Simulation summary

Q: What does PBEsol give for Mg8ZnCdO10 (R-3m) (remark: doubtful: it includes the strain energy of another functional's geometry)?
A: The ΔH_mix relative to Mg4ZnO5 (R-3m) and Mg4CdO5 (R-3m) is 1.734 meV per atom.